formula, space group, theory, isotropic shear modulus μ (Hill approximation) [GPa], Young's modulus (Voigt–Reuss–Hill average) [GPa], second-order elastic constant C11 [GPa], second-order elastic constant C12 [GPa], second-order elastic constant C13 [GPa], second-order elastic constant C33 [GPa]
rhombohedral V2Mo2O11, R-3m, MACE-MPA-0+D3(BJ) (machine-learned potential), 28.38, 70.66, 144.2, 49.60, 21.02, 39.01